First-principles data

We ran PBEsol on the (010) In3PAsSb surface (space group #44) (t_film = 10.9 Å) and found that its E_surf is 0.52 J m-2.
We ran PET-OMAD-S+D3(BJ) (machine-learned potential) on S(Se) in MoSeTe (space group #164) (substituted fraction x = 1/8) and found that its substitutional energy is -0.48 eV.